Task: estimate the DFT (r2SCAN) result for an O atom (bonded to 1 In and 3 Zn; 3.30 Å from the defect) at an O vacancy with one H 4.4 Å away (charge -1; as H on metal; the missing O was bonded to 3 In; the metals nearest to the vacant site are In at 1.5 Å, In at 2.2 Å, Ga at 2.5 Å, In at 2.7 Å and In at 3.5 Å) in non-crystalline In–Ga–Zn oxide with [In]:[Ga]:[Zn] = 3:1:2 (remark: such values missed their lab check; a learned potential made the glass; it may ionize in a larger cell; metals trap two of the electrons, and in HSE06 such forms are almost never as stable as charge +1; includes a lasting rearrangement of the glass).
Answer: ¹⁷O quadrupolar coupling constant C_Q 2.15 MHz and quadrupole asymmetry parameter η 0.36

Q: What does HSE06 on r2SCAN geometries give for an O atom (bonded to 1 In and 2 Ga; 3.53 Å from the defect) at interstitial H (charge -1; as a hydroxyl; nearest metals Ga at 2.2 Å, In at 2.6 Å, Ga at 2.8 Å, Ga at 2.8 Å and Ga at 3.1 Å) in amorphous In-Ga mixed oxide with a molar In-to-Ga ratio of 1:5 (remark: such values missed their lab check; a learned potential made the glass; metals trap two of the electrons, and in HSE06 such forms are almost never as stable as charge +1; includes a lasting rearrangement of the glass; the sign means little, as η is near 1)?
A: The ¹⁷O quadrupolar coupling constant C_Q is -2.67 MHz.

Task: estimate the LAK on r2SCAN geometries result for an O atom (bonded to 2 In and 2 Zn at 1.97 to 2.27 Å) in amorphous In-Zn oxide (In:Zn = 1:2) (defect-free, quenched sample 5) (remark: such values missed their lab check; a learned potential made the glass).
Answer: ¹⁷O quadrupolar coupling constant C_Q 3.04 MHz

Task: estimate the LAK on r2SCAN geometries result for an O atom (bonded to 4 In; 2.64 Å from the defect) at an O vacancy holding one H (charge +1; as H on metal; the missing O was bonded to 3 In and 1 Ga; nearest metals In at 2.1 Å, Ga at 2.2 Å, In at 2.2 Å, In at 2.5 Å and In at 3.4 Å) in amorphous In-Ga oxide (In:Ga = 3:1) (remark: such values missed their lab check; a learned potential made the glass).
Answer: ¹⁷O quadrupolar coupling constant C_Q 2.15 MHz

Q: What does LAK on r2SCAN geometries give for an O atom (bonded to 2 In and 2 Ga at 1.93 to 2.32 Å) (the lower in coupling of 2 such) in amorphous In-Ga mixed oxide with a molar In-to-Ga ratio of 1:2 (undefected host, quenched structure no. 4) (remark: such values missed their lab check; a learned potential made the glass)?
A: The ¹⁷O quadrupolar coupling constant C_Q is 1.89 MHz.

Q: What does HSE06 on r2SCAN geometries give for an O atom (bonded to 4 Zn; 2.98 Å from the defect) at interstitial H (charge +1; as a hydroxyl; nearest metals Zn at 2.4 Å, Ga at 2.4 Å, Zn at 2.6 Å, In at 2.7 Å and Ga at 2.8 Å) in amorphous In-Ga-Zn oxide (In:Ga:Zn = 1:1:4) (remark: such values missed their lab check; a learned potential made the glass; includes a lasting rearrangement of the glass)?
A: The ¹⁷O quadrupolar coupling constant C_Q is 2.00 MHz.

Q: What does HSE06 on r2SCAN geometries give for an O atom (neighbours Zn at 1.90 Å (which has 4 O), Zn at 1.91 Å (5 O), In at 2.01 Å (4 O); 1.8 Å from the defect) at an O vacancy with one H 4.0 Å away (charge -1; as H on metal; the missing O was bonded to 2 In and 2 Zn; the metals nearest to the vacant site are Ga at 1.6 Å, In at 1.6 Å, Zn at 2.1 Å, Ga at 3.2 Å and Zn at 3.4 Å) in non-crystalline In–Ga–Zn oxide with [In]:[Ga]:[Zn] = 3:1:1 (remark: such values missed their lab check; a learned potential made the glass; it may ionize in a larger cell; metals trap two of the electrons, and in HSE06 such forms are almost never as stable as charge +1)?
A: The ¹⁷O quadrupolar coupling constant C_Q is 5.37 MHz and the quadrupole asymmetry parameter η is 0.15.

Q: What does LAK on r2SCAN geometries give for an O atom (bonded to 2 In and 1 Ga; 3.73 Å from the defect) at an O vacancy (charge +2; the missing O was bonded to 1 Ga and 2 Zn; nearest metals Zn at 2.2 Å, Ga at 2.7 Å, Zn at 2.8 Å, Zn at 3.0 Å and Ga at 3.5 Å) in amorphous InGaZnO<sub>4</sub> generated with a cooling rate of 3 K/ps (remark: such values missed their lab check; a learned potential made the glass; includes a lasting rearrangement of the glass)?
A: The ¹⁷O quadrupolar coupling constant C_Q is 4.02 MHz.

Task: estimate the HSE06 on r2SCAN geometries result for an O atom (bonded to 3 In; 2.93 Å from the defect) at interstitial H (charge -1; as a hydroxyl; nearest metals In at 2.3 Å, Zn at 2.4 Å, In at 2.5 Å, In at 2.7 Å and In at 2.9 Å) in non-crystalline In–Ga–Zn oxide with [In]:[Ga]:[Zn] = 10:1:1 (remark: such values missed their lab check; a learned potential made the glass; it may ionize in a larger cell; metals trap two of the electrons, and in HSE06 such forms are almost never as stable as charge +1; includes a lasting rearrangement of the glass).
Answer: ¹⁷O quadrupolar coupling constant C_Q 5.73 MHz

Task: estimate the HSE06 on r2SCAN geometries result for an O atom (bonded to 1 In and 2 Ga; to 2 In and 2 Ga without the defect; 2.56 Å from the defect) at interstitial H (charge -1; as a hydroxyl; nearest metals Zn at 2.4 Å, In at 2.5 Å, In at 2.5 Å, Ga at 2.7 Å and Ga at 2.7 Å) in non-crystalline In–Ga–Zn oxide with [In]:[Ga]:[Zn] = 2:3:1 (remark: such values missed their lab check; a learned potential made the glass; metals trap two of the electrons, and in HSE06 such forms are almost never as stable as charge +1).
Answer: ¹⁷O quadrupolar coupling constant C_Q 3.61 MHz

Task: estimate the LAK on r2SCAN geometries result for an O atom (bonded to 1 Ga and 2 Zn; 3.45 Å from the defect) at an O vacancy (charge +2; the missing O was bonded to 2 Ga and 1 Zn; nearest metals Zn at 2.6 Å, Zn at 3.0 Å, Ga at 3.1 Å, Ga at 3.2 Å and Ga at 3.6 Å) in amorphous Ga-Zn oxide (Ga:Zn = 2:1) (remark: such values missed their lab check; a learned potential made the glass).
Answer: ¹⁷O quadrupolar coupling constant C_Q 4.48 MHz

Q: What does HSE06 on r2SCAN geometries give for an O atom (neighbours Zn at 1.93 Å (which has 4 O), Ga at 1.94 Å (4 O), Ga at 1.96 Å (5 O); 3.5 Å from the defect) at interstitial H (charge -1; as H on metal; nearest metals Ga at 1.5 Å, Zn at 2.1 Å, Ga at 2.7 Å, Zn at 2.9 Å and Ga at 3.1 Å) in amorphous Ga-Zn oxide (Ga:Zn = 1:1) (remark: such values missed their lab check; a learned potential made the glass; usually not the lowest form at this charge)?
A: The ¹⁷O quadrupolar coupling constant C_Q is -4.07 MHz and the quadrupole asymmetry parameter η is 0.70.

Task: estimate the HSE06 on r2SCAN geometries result for an O atom (bonded to 3 In; 3.85 Å from the defect) at interstitial H (charge -1; as a hydroxyl; nearest metals Ga at 2.4 Å, In at 2.6 Å, Ga at 2.8 Å, In at 3.0 Å and In at 3.1 Å) in amorphous In-Ga mixed oxide with a molar In-to-Ga ratio of 2:1 (remark: such values missed their lab check; a learned potential made the glass; metals trap two of the electrons, and in HSE06 such forms are almost never as stable as charge +1).
Answer: ¹⁷O quadrupolar coupling constant C_Q 5.75 MHz

Q: What does LAK on r2SCAN geometries give for an O atom (bonded to 2 In, 1 Ga and 1 Zn at 1.96 to 2.21 Å) in amorphous In-Ga-Zn oxide (In:Ga:Zn = 4:1:1) (defect-free, quenched sample 6) (remark: such values missed their lab check; a learned potential made the glass)?
A: The ¹⁷O quadrupolar coupling constant C_Q is -1.06 MHz.

Task: estimate the HSE06 on r2SCAN geometries result for an O atom (bonded to 3 In and 1 Zn; to 2 In and 1 Zn without the defect; 2.51 Å from the defect) at interstitial H (charge -1; as H on metal; nearest metals In at 1.8 Å, In at 2.0 Å, Zn at 2.4 Å, Zn at 2.7 Å and In at 3.2 Å) in non-crystalline In–Ga–Zn oxide with [In]:[Ga]:[Zn] = 2:1:2 (remark: such values missed their lab check; a learned potential made the glass; usually not the lowest form at this charge).
Answer: ¹⁷O quadrupolar coupling constant C_Q 1.75 MHz

Task: estimate the r2SCAN with semicore states result for an O atom (bonded to 4 Zn at 1.92 to 2.16 Å) in amorphous Ga-Zn mixed oxide with a molar Ga-to-Zn ratio of 1:2 (undefected host, quenched structure no. 3) (remark: such values missed their lab check; a learned potential made the glass).
Answer: ¹⁷O quadrupolar coupling constant C_Q -1.30 MHz

Q: What does LAK on r2SCAN geometries give for an O atom (bonded to 1 In, 1 Ga and 1 Zn; to 1 In, 1 Ga and 2 Zn without the defect; 3.60 Å from the defect) at an O vacancy (charge +2; the missing O was bonded to 1 Ga and 3 Zn; nearest metals Zn at 1.7 Å, Zn at 2.4 Å, Ga at 2.4 Å, Zn at 3.0 Å and Ga at 3.3 Å) in amorphous In-Ga-Zn oxide (In:Ga:Zn = 1:1:2) (remark: such values missed their lab check; a learned potential made the glass; includes a lasting rearrangement of the glass)?
A: The ¹⁷O quadrupolar coupling constant C_Q is 5.29 MHz.

Q: What does r2SCAN with semicore states give for an O atom (bonded to 3 Ga at 1.82 to 2.04 Å) in amorphous Ga-Zn oxide (Ga:Zn = 5:1) (defect-free, quenched sample 7) (remark: such values missed their lab check; a learned potential made the glass)?
A: The ¹⁷O quadrupolar coupling constant C_Q is 4.95 MHz.

Task: estimate the HSE06 on r2SCAN geometries result for an O atom (bonded to 4 In; 2.96 Å from the defect) at an O vacancy with one H 3.1 Å away (charge -1; as H on metal; the missing O was bonded to 3 In; the metals nearest to the vacant site are In at 1.5 Å, In at 2.1 Å, In at 2.4 Å, Zn at 2.4 Å and In at 3.6 Å) in amorphous In-Zn mixed oxide with a molar In-to-Zn ratio of 2:1 (remark: such values missed their lab check; a learned potential made the glass; it may ionize in a larger cell; metals trap two of the electrons, and in HSE06 such forms are almost never as stable as charge +1; includes a lasting rearrangement of the glass).
Answer: ¹⁷O quadrupolar coupling constant C_Q 1.13 MHz

Task: estimate the HSE06 on r2SCAN geometries result for an O atom (bonded to 1 Ga and 3 Zn; 2.93 Å from the defect) at an O vacancy with one H 3.7 Å away (charge -1; as H on metal; the missing O was bonded to 1 Ga and 3 Zn; the metals nearest to the vacant site are Ga at 1.3 Å, Ga at 1.7 Å, Zn at 2.3 Å, Zn at 3.3 Å and Zn at 3.4 Å) in non-crystalline In–Ga–Zn oxide with [In]:[Ga]:[Zn] = 1:3:6 (remark: such values missed their lab check; a learned potential made the glass; metals trap two of the electrons, and in HSE06 such forms are almost never as stable as charge +1).
Answer: ¹⁷O quadrupolar coupling constant C_Q -2.66 MHz

Q: What does DFT (r2SCAN) give for an O atom (bonded to 4 Zn; 3.33 Å from the defect) at an O vacancy holding one H (charge -1; as H on metal; the missing O was bonded to 4 Zn; nearest metals Zn at 1.6 Å, Zn at 1.8 Å, Zn at 1.8 Å, Zn at 2.5 Å and Zn at 3.4 Å) in amorphous Ga-Zn mixed oxide with a molar Ga-to-Zn ratio of 1:5 (remark: such values missed their lab check; a learned potential made the glass; metals trap two of the electrons, and in HSE06 such forms are almost never as stable as charge +1)?
A: The ¹⁷O quadrupolar coupling constant C_Q is 1.78 MHz and the quadrupole asymmetry parameter η is 0.43.

Q: What does LAK on r2SCAN geometries give for an O atom (bonded to 3 Ga; 1.94 Å from the defect) at interstitial H (charge +1; as a hydroxyl; nearest metals Ga at 2.5 Å, Ga at 2.5 Å, Ga at 2.8 Å, Ga at 2.9 Å and Ga at 3.2 Å) in Ga<sub>2</sub>O<sub>3</sub> in the amorphous state (remark: such values missed their lab check; a learned potential made the glass; includes a lasting rearrangement of the glass)?
A: The ¹⁷O quadrupolar coupling constant C_Q is 4.39 MHz.

Q: What does r2SCAN with semicore states give for an O atom (bonded to 1 In and 3 Zn at 1.93 to 2.29 Å) (the higher in coupling of 2 such) in amorphous In-Zn oxide (In:Zn = 1:5) (defect-free, quenched sample 3) (remark: such values missed their lab check; a learned potential made the glass)?
A: The ¹⁷O quadrupolar coupling constant C_Q is 2.10 MHz.

Task: estimate the DFT (r2SCAN) result for an O atom (bonded to 2 In and 1 Ga; 2.62 Å from the defect) at interstitial H (charge -1; as H on metal; nearest metals Zn at 1.6 Å, In at 1.9 Å, In at 2.8 Å, Ga at 3.1 Å and In at 3.4 Å) in amorphous In-Ga-Zn oxide (In:Ga:Zn = 3:2:1) (remark: such values missed their lab check; a learned potential made the glass; usually not the lowest form at this charge; includes a lasting rearrangement of the glass).
Answer: ¹⁷O quadrupolar coupling constant C_Q 5.32 MHz and quadrupole asymmetry parameter η 0.41

Q: What does HSE06 on r2SCAN geometries give for an O atom (bonded to 1 In, 2 Ga and 1 Zn; to 2 In and 2 Ga without the defect; 2.81 Å from the defect) at two interstitial H from a split H2 (charge 0; as one H on metal and a hydroxyl; the metals nearest to either H are In at 1.7 Å, Zn at 2.5 Å, Ga at 2.6 Å, In at 2.6 Å and Ga at 3.0 Å) in non-crystalline In–Ga–Zn oxide with [In]:[Ga]:[Zn] = 2:1:1 (remark: such values missed their lab check; a learned potential made the glass; the structure isn't a minimum in HSE06)?
A: The ¹⁷O quadrupolar coupling constant C_Q is 3.66 MHz.

Task: estimate the LAK on r2SCAN geometries result for an O atom (bonded to 2 In and 2 Zn; 3.98 Å from the defect) at interstitial H (charge -1; as H on metal; nearest metals In at 1.8 Å, Zn at 2.6 Å, In at 3.1 Å, Zn at 3.1 Å and Zn at 3.1 Å) in amorphous In-Zn mixed oxide with a molar In-to-Zn ratio of 1:1 (remark: such values missed their lab check; a learned potential made the glass; usually not the lowest form at this charge).
Answer: ¹⁷O quadrupolar coupling constant C_Q -3.09 MHz

Q: What does HSE06 on r2SCAN geometries give for an O atom (bonded to 1 In and 3 Zn; 3.63 Å from the defect) at interstitial H (charge -1; as H on metal; nearest metals Zn at 1.6 Å, Zn at 1.7 Å, In at 3.0 Å, Zn at 3.0 Å and In at 3.1 Å) in amorphous In-Zn mixed oxide with a molar In-to-Zn ratio of 1:3 (remark: such values missed their lab check; a learned potential made the glass; the structure isn't a minimum in HSE06; usually not the lowest form at this charge)?
A: The ¹⁷O quadrupolar coupling constant C_Q is 1.82 MHz.

Task: estimate the r2SCAN with semicore states result for an O atom (bonded to 2 In and 1 Zn at 1.97 to 2.10 Å) in non-crystalline In–Ga–Zn oxide with [In]:[Ga]:[Zn] = 2:1:3 (undefected host, quenched structure no. 3) (remark: such values missed their lab check; a learned potential made the glass).
Answer: ¹⁷O quadrupolar coupling constant C_Q 4.30 MHz

Q: What does LAK on r2SCAN geometries give for an O atom (bonded to 4 In and 1 Zn; 3.47 Å from the defect) at an O vacancy with one H 3.7 Å away (charge -1; as H on metal; the missing O was bonded to 3 In; the metals nearest to the vacant site are In at 1.9 Å, In at 2.0 Å, In at 2.4 Å, In at 2.7 Å and Zn at 4.0 Å) in amorphous In-Zn mixed oxide with a molar In-to-Zn ratio of 5:1 (remark: such values missed their lab check; a learned potential made the glass; the structure isn't a minimum in HSE06; it may ionize in a larger cell; metals trap two of the electrons, and in HSE06 such forms are almost never as stable as charge +1; the sign means little, as η is near 1)?
A: The ¹⁷O quadrupolar coupling constant C_Q is 1.29 MHz.